When an O self-interstitial in α-quartz SiO2 (charge 0, C1 symmetry, local vibrational mode: the highest of 2, in a phonon gap) is calculated with r2SCAN (remark: its lab check passed, but had no case like this), the isotope shift of the harmonic wavenumber (¹⁸O in place of ¹⁶O at the defect's O) is -16.4 cm-1 and the isotope shift of the harmonic wavenumber (¹⁸O in place of ¹⁶O at an O 1.48 Å from the defect's O) is -25.6 cm-1.
When B on Ga's site next to interstitial H in wurtzite GaN in P63mc (charge +1, Cs symmetry, local vibrational mode: the highest of 13, mainly a stretch of N-H) is calculated with r2SCAN, the isotope shift of the harmonic wavenumber (D in place of the defect's H) is -954.2 cm-1, the harmonic H/D wavenumber ratio (D in place of the defect's H) is 1.373 and the isotope shift of the harmonic wavenumber (¹⁵N in place of ¹⁴N at an N 1.01 Å from the defect's H) is -6.9 cm-1.
When the H-H pair (H_i–H_i) in hexagonal La2O3 in P-3m1, trigonal (charge +2, at a 4-fold site of O, C1 but nearly Cs symmetry, local vibrational mode: the 5th highest of 6, shared by the defect's H and H) is calculated with r2SCAN, the isotope shift of the harmonic wavenumber (D in place of H at both of the defect's H) is -277.1 cm-1 and the harmonic H/D wavenumber ratio (D in place of H at both of the defect's H) is 1.388.
We ran r2SCAN on the Ti-N pair (Ti_Hf–N_O) in monoclinic HfO2 in P2_1/c, monoclinic (charge +2, at a 3-fold site of O, C1 symmetry, local vibrational mode: the only one, mainly a stretch of O-N) (remark: its lab check passed, but had no case like this) and found that its isotope shift of the harmonic wavenumber (¹⁵N in place of ¹⁴N at the defect's N) is -17.8 cm-1 and its isotope shift of the harmonic wavenumber (¹⁸O in place of ¹⁶O at an O 1.38 Å from the defect's N) is -24.7 cm-1.
When the N-Bi pair (N_i–Bi_Si) in c-Si (charge +2, Cs symmetry, local vibrational mode: the 2nd highest of 3) is calculated with r2SCAN, the isotope shift of the harmonic wavenumber (¹⁵N in place of ¹⁴N at the defect's N) is -21.3 cm-1.
When the C-C pair (C_N–C_N) in Si2N2O in Cmc2_1, orthorhombic (charge +2, C1 symmetry, local vibrational mode: the 2nd highest of 2, mainly a stretch of Si-C, in a phonon gap) is calculated with r2SCAN (remark: its lab check passed, but had no case like this; the structure may be metastable in r2SCAN; may lie within the host's longitudinal optical band), the isotope shift of the harmonic wavenumber (³⁰Si in place of ²⁸Si at a Si 1.88 Å from the defect's C) is -4.2 cm-1.
We ran r2SCAN on the H-C pair (H_i–C_O) in HfZrO4 in Pc, monoclinic (polar orthorhombic phase, Hf and Zr in alternate (001) planes, charge -3, at a 4-fold site of O, C1 symmetry, local vibrational mode: the 2nd highest of 4) (remark: the structure may be metastable in r2SCAN) and found that its isotope shift of the harmonic wavenumber (D in place of the defect's H) is -350.5 cm-1 and its harmonic H/D wavenumber ratio (D in place of the defect's H) is 1.378.
When the Zn-C pair (Zn_In–C_O) in bixbyite In2O3 (charge +3, C1 symmetry, local vibrational mode: the 2nd highest of 3) is calculated with r2SCAN (remark: its lab check passed, but had no case like this), the isotope shift of the harmonic wavenumber (¹³C in place of ¹²C at the defect's C) is -28.6 cm-1 and the isotope shift of the harmonic wavenumber (¹⁸O in place of ¹⁶O at an O 1.29 Å from the defect's C) is -23.9 cm-1.
When the vacancy-N pair (V_In–N_O) in InGaZnO4 in P2/m, monoclinic (Ga and Zn ordered in rows, charge +4, C1 symmetry, local vibrational mode: the 2nd highest of 5) is calculated with r2SCAN (remark: its lab check passed, but had no case like this; the structure may be metastable in r2SCAN), the isotope shift of the harmonic wavenumber (¹⁵N in place of ¹⁴N at the defect's N) is -24.3 cm-1.
When the H-vacancy pair (H_i–V_N) in β-Si3N4 in P6_3/m, hexagonal (charge +2, Cs symmetry, local vibrational mode: the only one) is calculated with r2SCAN, the isotope shift of the harmonic wavenumber (¹⁵N in place of ¹⁴N at a nearby N) is -2.3 cm-1.
We ran r2SCAN on the Ti-F pair (Ti_Hf–F_O) in hafnon (HfSiO4) (charge +1, Cs symmetry, local vibrational mode: the only one, mainly a stretch of Si-F, in a phonon gap) (remark: its lab check passed, but had no case like this) and found that its isotope shift of the harmonic wavenumber (³⁰Si in place of ²⁸Si at a Si 1.65 Å from the defect's F) is -8.6 cm-1.
When the O-F pair (O_i–F_i) in zincblende SiGe in F-43m, cubic (an ordered alloy, charge -1, Cs symmetry, local vibrational mode: the 7th highest of 7 found about its light atoms, in a phonon gap) is calculated with r2SCAN (remark: its lab check passed, but had no case like this; the defect has a further local mode, which wasn't calculated), the isotope shift of the harmonic wavenumber (¹⁸O in place of ¹⁶O at the defect's O) is -0.4 cm-1.
When the H-H pair (H_i–H_i) in B1 MgO (charge 0, C3v symmetry, local vibrational mode: the 3rd highest of 4, mainly a rattling of the whole H2 molecule, 2-fold degenerate) is calculated with r2SCAN (remark: the structure may be metastable in r2SCAN; the structure changed as it relaxed), the isotope shift of the harmonic wavenumber (D in place of H at both of the defect's H) is -296.1 cm-1 and the harmonic H/D wavenumber ratio (D in place of H at both of the defect's H) is 1.348.
When the H-C pair (H_i–C_i) in C in Fd-3m, cubic (charge +1, Cs symmetry, local vibrational mode: the 3rd highest of 6 found about its light atoms, a bend or wag of H across its bond to C) is calculated with r2SCAN, the isotope shift of the harmonic wavenumber (¹³C in place of ¹²C at the defect's C) is -24.2 cm-1 and the isotope shift of the harmonic wavenumber (¹³C in place of ¹²C at a C 1.30 Å from the defect's C) is -18.4 cm-1.
We ran r2SCAN on the H-Si pair (H_i–Si_As) in cubic GaAs (charge 0, nearly C3v symmetry, local vibrational mode: the highest of 6, mainly a stretch of Si-H) (remark: rough, as the stretch pulls hard on its neighbours) and found that its isotope shift of the harmonic wavenumber (D in place of the defect's H) is -631.3 cm-1 and its harmonic H/D wavenumber ratio (D in place of the defect's H) is 1.403.
We ran r2SCAN on the vacancy-N pair (V_P–N_P) in zincblende InP (charge +3, Cs symmetry, local vibrational mode: the 3rd highest of 3) and found that its isotope shift of the harmonic wavenumber (¹⁵N in place of ¹⁴N at the defect's N) is -12.0 cm-1.
When H in an interstitial position in wurtzite AlN in P6_3mc, hexagonal (charge -1, C3v symmetry, local vibrational mode: the highest of 2, 2-fold degenerate) is calculated with r2SCAN, the isotope shift of the harmonic wavenumber (D in place of the defect's H) is -480.6 cm-1 and the harmonic H/D wavenumber ratio (D in place of the defect's H) is 1.391.
We ran r2SCAN on O on Se's site next to a vacancy of W in 2H-WSe2 in P63/mmc (2H polytype, at the measured lattice, charge 0, Cs symmetry, local vibrational mode: the highest of 4) (remark: the ground state's spin is unsure) and found that its isotope shift of the harmonic wavenumber (¹⁸O in place of ¹⁶O at the defect's O) is -32.1 cm-1.
When the N-N pair (N_i–N_i) in 4H-SiC (4H polytype, charge -2, Cs symmetry, local vibrational mode: the 4th highest of 6 found about its light atoms, mostly of atoms other than the defect's N and N) is calculated with r2SCAN (remark: further local modes may be missing), the isotope shift of the harmonic wavenumber (¹⁵N in place of ¹⁴N at both of the defect's N) is -2.2 cm-1 and the isotope shift of the harmonic wavenumber (¹³C in place of ¹²C at a C 1.44 Å from the defect's N) is -25.0 cm-1.
We ran r2SCAN on the vacancy-N pair (V_Al–N_O) in α-Al2O3 (charge +4, C1 symmetry, local vibrational mode: the 2nd highest of 3, mainly a stretch of O-N) (remark: its lab check passed, but had no case like this) and found that its isotope shift of the harmonic wavenumber (¹⁵N in place of ¹⁴N at the defect's N) is -26.3 cm-1 and its isotope shift of the harmonic wavenumber (¹⁸O in place of ¹⁶O at an O 1.28 Å from the defect's N) is -15.2 cm-1.
When interstitial O in rutile SnO2 in P42/mnm (charge +1, C1 but nearly C2 symmetry, local vibrational mode: the 2nd highest of 2, in a phonon gap) is calculated with r2SCAN (remark: its lab check passed, but had no case like this), the isotope shift of the harmonic wavenumber (¹⁸O in place of ¹⁶O at the defect's O) is -8.7 cm-1 and the isotope shift of the harmonic wavenumber (¹⁸O in place of ¹⁶O at an O 1.33 Å from the defect's O) is -11.5 cm-1.
We ran r2SCAN on the C-Al pair (C_O–Al_Zr) in monoclinic ZrO2 in P2_1/c, monoclinic (charge +3, at a 3-fold site of O, C1 symmetry, local vibrational mode: the 2nd highest of 3, mainly a stretch of O-C) (remark: its lab check passed, but had no case like this) and found that its isotope shift of the harmonic wavenumber (¹³C in place of ¹²C at the defect's C) is -33.5 cm-1 and its isotope shift of the harmonic wavenumber (¹⁸O in place of ¹⁶O at an O 1.31 Å from the defect's C) is -21.2 cm-1.
We ran r2SCAN on the H-Mg pair (H_i–Mg_Ga) in beta-Ga2O3 (charge 0, at a 6-fold site of Ga, C1 symmetry, local vibrational mode: the 2nd highest of 2, a bend or wag of H across its bond to O) and found that its isotope shift of the harmonic wavenumber (D in place of the defect's H) is -305.6 cm-1, its harmonic H/D wavenumber ratio (D in place of the defect's H) is 1.366 and its isotope shift of the harmonic wavenumber (¹⁸O in place of ¹⁶O at an O 0.98 Å from the defect's H) is -2.3 cm-1.
When the H-Si pair (H_i–Si_Ga) in CuAu-I ordered InGaAs2 (In and Ga in alternate (001) planes (the real alloy is mostly random), charge 0, Cs symmetry, local vibrational mode: the 2nd highest of 5, a bend or wag of H across its bond to Si) is calculated with r2SCAN, the isotope shift of the harmonic wavenumber (D in place of the defect's H) is -259.3 cm-1 and the harmonic H/D wavenumber ratio (D in place of the defect's H) is 1.407.
We ran r2SCAN on the Ti-C pair (Ti_Mo–C_S) in 2H-MoS2 (2H polytype, at the measured lattice, charge -1, Cs symmetry, local vibrational mode: the 2nd highest of 3) and found that its isotope shift of the harmonic wavenumber (¹³C in place of ¹²C at the defect's C) is -21.8 cm-1.